DFT results

zinc blende AlN co-doped with 8.33% In and 8.33% La on the cation sites, fully relaxed, single Al<sub>40</sub>In<sub>4</sub>La<sub>4</sub>N<sub>48</sub> SQS by r2SCAN+rVV10 => CN_eff(N) 3.6, average bond distance of N to its bonded neighbors 1.921 angstrom
rock salt-type GaN:Ca,Sn (4.17% Ca, 4.17% Sn, relative to all cations), fully relaxed, single Ga<sub>44</sub>Ca<sub>2</sub>Sn<sub>2</sub>N<sub>48</sub> SQS by r2SCAN+rVV10 => CN_eff(N) 5.8, average bond distance of N to its bonded neighbors 2.120 angstrom